| crystal | space group | method | result |
|---|---|---|---|
| ErRhGe | Pnma | r2SCAN meta-GGA | imaginary dielectric function ε2 (interband only) at 3 eV 12; imaginary dielectric function ε2 (interband only) at 5 eV 8.1 |
| tetragonal Ag2SnZn2 | #127 | r2SCAN meta-GGA | imaginary dielectric function ε2 (interband only) at 0.5 eV 89; imaginary dielectric function ε2 (interband only) at 0.75 eV 57; imaginary dielectric function ε2 (interband only) at 1 eV 51; imaginary dielectric function ε2 (interband only) at 1.25 eV 58; imaginary dielectric function ε2 (interband only) at 1.5 eV 44; imaginary dielectric function ε2 (interband only) at 2 eV 19 |
| cubic AsNiO6Sr2 | #225 | r2SCAN+U | imaginary dielectric function ε2 (interband only) at 0.5 eV 3.8; imaginary dielectric function ε2 (interband only) at 0.75 eV 14; imaginary dielectric function ε2 (interband only) at 1 eV 4.7; imaginary dielectric function ε2 (interband only) at 1.25 eV 0.93; imaginary dielectric function ε2 (interband only) at 1.5 eV 0.25; imaginary dielectric function ε2 (interband only) at 2 eV 0.26 |
| Rh2AgSn2 | P4/mbm | r2SCAN meta-GGA | imaginary dielectric function ε2 (interband only) at 3 eV 11; imaginary dielectric function ε2 (interband only) at 5 eV 10 |
| tetragonal CaCu2Sb2 | #139 | r2SCAN meta-GGA | imaginary dielectric function ε2 (interband only) at 0.5 eV 13; imaginary dielectric function ε2 (interband only) at 0.75 eV 18; imaginary dielectric function ε2 (interband only) at 1 eV 19; imaginary dielectric function ε2 (interband only) at 1.25 eV 26; imaginary dielectric function ε2 (interband only) at 1.5 eV 18; imaginary dielectric function ε2 (interband only) at 2 eV 10 |
| hexagonal GaZnZr | #187 | r2SCAN meta-GGA | imaginary dielectric function ε2 (interband only) at 0.5 eV 14; imaginary dielectric function ε2 (interband only) at 0.75 eV 19; imaginary dielectric function ε2 (interband only) at 1 eV 24; imaginary dielectric function ε2 (interband only) at 1.25 eV 25; imaginary dielectric function ε2 (interband only) at 1.5 eV 24; imaginary dielectric function ε2 (interband only) at 2 eV 19 |
| orthorhombic Rh5Y6Zn | #71 | r2SCAN meta-GGA | imaginary dielectric function ε2 (interband only) at 0.5 eV 81; imaginary dielectric function ε2 (interband only) at 0.75 eV 47; imaginary dielectric function ε2 (interband only) at 1 eV 29; imaginary dielectric function ε2 (interband only) at 1.25 eV 21; imaginary dielectric function ε2 (interband only) at 1.5 eV 14; imaginary dielectric function ε2 (interband only) at 2 eV 8.3 |
| Sc3PtIn2 | Cmmm | r2SCAN meta-GGA | imaginary dielectric function ε2 (interband only) at 3 eV 13; imaginary dielectric function ε2 (interband only) at 5 eV 11 |
| tetragonal As2CaCuPd | #119 | r2SCAN meta-GGA | imaginary dielectric function ε2 (interband only) at 0.5 eV 11; imaginary dielectric function ε2 (interband only) at 0.75 eV 11; imaginary dielectric function ε2 (interband only) at 1 eV 13; imaginary dielectric function ε2 (interband only) at 1.25 eV 18; imaginary dielectric function ε2 (interband only) at 1.5 eV 28; imaginary dielectric function ε2 (interband only) at 2 eV 13 |
| rhombohedral Au15Ca2Sb2 | #166 | r2SCAN meta-GGA | imaginary dielectric function ε2 (interband only) at 3 eV 8.8; imaginary dielectric function ε2 (interband only) at 5 eV 5.3 |
| LaIrGeO | P4/nmm | r2SCAN meta-GGA | imaginary dielectric function ε2 (interband only) at 3 eV 9.1; imaginary dielectric function ε2 (interband only) at 5 eV 5.4 |
| monoclinic Al5Pd2 | #15 | r2SCAN meta-GGA | imaginary dielectric function ε2 (interband only) at 0.5 eV 40; imaginary dielectric function ε2 (interband only) at 0.75 eV 31; imaginary dielectric function ε2 (interband only) at 1 eV 34; imaginary dielectric function ε2 (interband only) at 1.25 eV 29; imaginary dielectric function ε2 (interband only) at 1.5 eV 31; imaginary dielectric function ε2 (interband only) at 2 eV 26 |
| orthorhombic PtSiZr | #62 | r2SCAN meta-GGA | imaginary dielectric function ε2 (interband only) at 0.5 eV 26; imaginary dielectric function ε2 (interband only) at 0.75 eV 21; imaginary dielectric function ε2 (interband only) at 1 eV 23; imaginary dielectric function ε2 (interband only) at 1.25 eV 30; imaginary dielectric function ε2 (interband only) at 1.5 eV 28; imaginary dielectric function ε2 (interband only) at 2 eV 24 |
| cubic AgAu4La | #216 | r2SCAN meta-GGA | imaginary dielectric function ε2 (interband only) at 3 eV 8.2; imaginary dielectric function ε2 (interband only) at 5 eV 5.4 |
| rhombohedral Ga2Ir7Y3 | #166 | r2SCAN meta-GGA | imaginary dielectric function ε2 (interband only) at 3 eV 13; imaginary dielectric function ε2 (interband only) at 5 eV 7.5 |
| cubic ordered VW0.5Mo0.5 | #225 | r2SCAN meta-GGA | imaginary dielectric function ε2 (interband only) at 3 eV 21; imaginary dielectric function ε2 (interband only) at 5 eV 18 |
| trigonal Ga2La3Mg | #164 | r2SCAN meta-GGA | imaginary dielectric function ε2 (interband only) at 0.5 eV 51; imaginary dielectric function ε2 (interband only) at 0.75 eV 32; imaginary dielectric function ε2 (interband only) at 1 eV 33; imaginary dielectric function ε2 (interband only) at 1.25 eV 37; imaginary dielectric function ε2 (interband only) at 1.5 eV 33; imaginary dielectric function ε2 (interband only) at 2 eV 26 |
| orthorhombic CuPtRuTi | #47 | r2SCAN meta-GGA | imaginary dielectric function ε2 (interband only) at 0.5 eV 42; imaginary dielectric function ε2 (interband only) at 0.75 eV 31; imaginary dielectric function ε2 (interband only) at 1 eV 32; imaginary dielectric function ε2 (interband only) at 1.25 eV 33; imaginary dielectric function ε2 (interband only) at 1.5 eV 37; imaginary dielectric function ε2 (interband only) at 2 eV 46 |
| hexagonal GaLaPd | #189 | r2SCAN meta-GGA | imaginary dielectric function ε2 (interband only) at 0.5 eV 68; imaginary dielectric function ε2 (interband only) at 0.75 eV 48; imaginary dielectric function ε2 (interband only) at 1 eV 31; imaginary dielectric function ε2 (interband only) at 1.25 eV 29; imaginary dielectric function ε2 (interband only) at 1.5 eV 26; imaginary dielectric function ε2 (interband only) at 2 eV 21 |
| β-Mn-type Co2Mo3N | - | r2SCAN meta-GGA | imaginary dielectric function ε2 (interband only) at 3 eV 23; imaginary dielectric function ε2 (interband only) at 5 eV 10 |
| orthorhombic Al4BaCo | #51 | r2SCAN meta-GGA | imaginary dielectric function ε2 (interband only) at 3 eV 17; imaginary dielectric function ε2 (interband only) at 5 eV 7.6 |
| orthorhombic La4Sn | #74 | r2SCAN meta-GGA | imaginary dielectric function ε2 (interband only) at 0.5 eV 97; imaginary dielectric function ε2 (interband only) at 0.75 eV 74; imaginary dielectric function ε2 (interband only) at 1 eV 51; imaginary dielectric function ε2 (interband only) at 1.25 eV 40; imaginary dielectric function ε2 (interband only) at 1.5 eV 32; imaginary dielectric function ε2 (interband only) at 2 eV 22 |
| rhombohedral Au3BiMg4 | #166 | r2SCAN meta-GGA | imaginary dielectric function ε2 (interband only) at 0.5 eV 71; imaginary dielectric function ε2 (interband only) at 0.75 eV 69; imaginary dielectric function ε2 (interband only) at 1 eV 56; imaginary dielectric function ε2 (interband only) at 1.25 eV 42; imaginary dielectric function ε2 (interband only) at 1.5 eV 27; imaginary dielectric function ε2 (interband only) at 2 eV 16 |
| cubic Rh6SbSn | #225 | r2SCAN meta-GGA | imaginary dielectric function ε2 (interband only) at 0.5 eV 45; imaginary dielectric function ε2 (interband only) at 0.75 eV 30; imaginary dielectric function ε2 (interband only) at 1 eV 36; imaginary dielectric function ε2 (interband only) at 1.25 eV 41; imaginary dielectric function ε2 (interband only) at 1.5 eV 49; imaginary dielectric function ε2 (interband only) at 2 eV 34 |